Calculated properties

* Cs2PbBrI3 in Immm: DFT (LDA) (remark: doubtful) average ε∞ 4.389, orientationally averaged refractive index in the long-wavelength limit 2.095
* ordered Zn0.5Hg0.5Se in Cm: mBJ directionally averaged hole effective mass (harmonic mean) 0.295 m_0
* Mg3Cd2HgTe6 in P3m1: r²SCAN+SOC theoretical direct band gap 0.783 eV
* ZrTiAg2Cu2In2 in P-4m2: HSE03+SOC N(E) within ~0.2 eV of EF 0.399 states/eV per atom
* Sc2CS in R3m, -1% biaxial strain in the (0001) plane: DFT-PBEsol (remark: without LO-TO splitting) highest-frequency Γ mode without LO–TO splitting 551 cm-1
* Cu2TeI3Br3 in P1: DFT (LDA) (remark: doubtful: this method may have relaxed the cell to another structure than the given one) cell volume per atom 29.6 Å3/atom
* TiSi3C4 in P3m1: rSCAN enthalpy of formation -0.27 eV/atom
* Ti2W2N3 in I4/mmm: OFR2 N(E) within ~0.2 eV of EF 0.348 states/eV per atom
* ordered Mg0.5Zn0.5Se in Pmma: HLE17 theoretical direct band gap 2.304 eV
* Ba4Y3LuO10 in Cm, (010) in-plane biaxial strain of -2%: DFT (r2SCAN) lattice parameter a 8.753 Å, b 16.94 Å, lattice parameter c 6.094 Å, ρ 5.891 g cm⁻³, average distance from each atom to its closest neighbor 2.255 Å, shortest Ba–X distance (X in the first shell) 2.644 Å
* ordered Sr0.75Ca0.25Se2 in P2, uniaxially strained by +2.4% along [001]: hybrid DFT (HSE06) theoretical direct band gap 1.437 eV, strain energy Es 1.468 meV/atom, σ (uniaxial, tension positive) 0.671 GPa
* Ti5W in Cmmm: DFT-PBEsol N(E) within ~0.2 eV of EF 1.539 states/eV per atom
* Mg4RhNi in I422: DFT (r2SCAN) single-crystal elastic constant C33 123.7 GPa, single-crystal elastic constant C44 32.73 GPa, Poisson's ratio (Hill) 0.295, longitudinal wave speed cL in a polycrystal 5.246 km/s, isotropic aggregate VS 2.826 km/s, ΘD (elastic) 361.2 K
* Ga3BN2As2 in Cm: PBEsol+D3(BJ) theoretical Eg 0.00 eV
* Sc3Ir2Ag in Cmmm: DFT (r2SCAN) ρ 9.906 g cm⁻³, average distance from each atom to its closest neighbor 2.784 Å, lattice parameter a 4.715 Å, b 14.06 Å, lattice parameter c 3.171 Å, average distance from the Ag site to its 8 nearest neighbors 2.882 Å
* Pd4Ni in I4/mmm, +1% uniaxial strain along [110]: r²SCAN-L net magnetization 0.43 μB per atom